formula & case & functional & remark & mean O-Si ICOHP (added O bonded to 1 C and 1 Si) [eV] & mean O-Si bond order ICOBI (added O bonded to 1 C and 1 Si) & mean O-C ICOHP (added O bonded to 1 C and 1 Si) [eV] & mean O-C bond order ICOBI (added O bonded to 1 C and 1 Si) \\
\hline
4H-SiC(000-1) slab whose top C atoms each carry one H, after adsorbing 6.1 O per nm² & 0.98 nm² surface cell & r2SCAN+rVV10 & a rebuilt layer, which a real surface needn't reach; from a provisional projection; on the hexagonally stacked one of this polytype's two terraces; this coverage is unstable against its neighbours, or a lower structure was missed & -8.82 & 0.76 & -11.12 & 0.93 \\